[rev-vdW-DF2] clean 2×1-reconstructed Si(001) surface, band of the symmetric Si-H stretch of SiH2 bonded to Si (one mode per cell) at the reacting site after the step Si2H6(g) → Si2H5* + H* (at the two atoms of one dimer (bare Si and bare Si)), cell area 2.4 nm² (remark: the product may have lower forms): harm. freq. = 2112 cm⁻¹
[rev-vdW-DF2] hydroxylated m-HfO2(-111) surface (coverages in nm⁻²: terminal OH 2.3, bridging OH 2.3, H2O 2.3), band of the wag of OH2 bonded to Hf (mixed with the rock of OH2 bonded to Hf; bend of OH bonded to two Hf; the lower in wavenumber of 2 such; one mode per cell), cell area 1.3 nm² (remark: such values missed their lab check in r2SCAN+rVV10): harm. freq. = 706 cm⁻¹
[r2SCAN+rVV10] α-cristobalite SiO2(101) surface with 4.9 single silanol groups per nm², band of the antisymmetric Si-O stretch of O bonded to two Si (one mode per cell) at the reacting site after the step O-H* + SiMe2(NMe2)2 → O-SiMe2(NMe2)* + HNMe2, cell area 1.6 nm² (remark: such values missed their lab check in r2SCAN+rVV10; the product may have lower forms): harm. freq. = 1107 cm⁻¹, harmonic frequency ω of the deuterated analog (D for H) = 1109 cm⁻¹
[RPBE at r2SCAN's lattice] monoclinic ZrO2 [P21/c], Si on Zr's site next to interstitial H, charge -1, C1 symmetry, local vibrational mode: the 2nd highest of 6, a bend or wag of H across its bond to Si (remark: its lab check passed, but had no case like this): harm. freq. = 945 cm⁻¹
[r2SCAN+rVV10] β-Si3N4(0001) surface terminated with 6.0 NH2 and 6.0 NH per nm², band of the rock of CH3 bonded to Si (the 3rd highest in wavenumber of 3 such; 2 modes per cell) at the reacting site after the step N-H* + SiMe3Cl → N-SiMe2Cl* + CH4, cell area 1.5 nm² (remark: such values missed their lab check in r2SCAN+rVV10; the product may have lower forms): intensity-weighted band center in the harmonic approximation = 702 cm⁻¹
[rev-vdW-DF2] otherwise H-covered 3C-SiC(001)-2×1, band of the Si-H stretch of SiH bonded to two C and Si (one mode per cell) at the reacting site after the step C2H2(g) → C2H2* (at the two atoms of one dimer (bare Si and bare Si)), cell area 1.5 nm² (remark: the product may have lower forms): harm. freq. = 2083 cm⁻¹
[PBEsol at r2SCAN's lattice] alpha-Al2O3 [R-3c], N on O's site next to N on O's site, charge 0, C1 symmetry, local vibrational mode: the only one, shared by the defect's N and N (remark: its lab check passed, but had no case like this; may lie within the host's longitudinal optical band): harm. freq. = 891 cm⁻¹
[r2SCAN] B4 zinc monoxide, complex formed by a missing Zn atom and a H interstitial defect, charge -1, Cs symmetry, local vibrational mode: the 3rd highest of 5 found about its light atoms, a bend or wag of H across its bond to O (remark: further local modes may be missing): harm. freq. = 875 cm⁻¹, harmonic wavenumber with deuterium substituted for the hydrogen atom of the defect = 655 cm⁻¹, harmonic frequency ω with an O atom 0.98 Å away from the defect's H labeled as ¹⁸O instead of ¹⁶O = 871 cm⁻¹
[r2SCAN] bixbyite In2O3 [Ia-3], N on O's site next to Si on In's site, charge 0, C1 symmetry, local vibrational mode: the 3rd highest of 7 found about its light atoms (remark: its lab check passed, but had no case like this; the structure may be metastable in r2SCAN): harm. freq. = 710 cm⁻¹, harmonic wavenumber for ²⁸Si → ³⁰Si isotopic substitution at the Si atom of the defect = 705 cm⁻¹, harmonic vibrational wavenumber after ¹⁶O → ¹⁸O isotopic substitution of one O atom near the defect = 705 cm⁻¹
[ωB97X-D3(BJ)] gaseous CaBr2⁻, doublet, anion of: calcium dibromide: harmonic wave number ν̃ of vibration 1 of 3 in order of increasing energy = 50 cm⁻¹, harmonic wave number ν̃ of vibration 2 of 3 in order of increasing energy = 212 cm⁻¹, harmonic wave number ν̃ of vibration 3 of 3 in order of increasing energy = 282 cm⁻¹
[RPBE] h-boron nitride, complex formed by a N-on-B antisite and a H interstitial defect, at the measured lattice, charge +1, C3v symmetry, local vibrational mode: the only one, mainly a stretch of N-H: harm. freq. = 2823 cm⁻¹
[r2SCAN+rVV10] clean Si0.75Ge0.25(001)-2×1, band of the antisymmetric Ge-H stretch of GeH3 bonded to Si (one mode per cell) at the reacting site after the step GeH4(g) → GeH3* + H* (at the two atoms of one dimer (bare Si and bare Si)), cell area 2.4 nm² (remark: the product may have lower forms): harm. freq. = 2145 cm⁻¹, Morse estimate of the anharmonic vibrational wave number = 2068 cm⁻¹, harmonic frequency ω of the deuterated analog (D for H) = 1530 cm⁻¹